Crystal & Space group & Method & Magnetic moment per atom [μB/atom] \\
\hline
Ca$_{2}$Fe$_{7}$Ge$_{5}$ & I4/mmm & GGA-PBEsol & 0.34 \\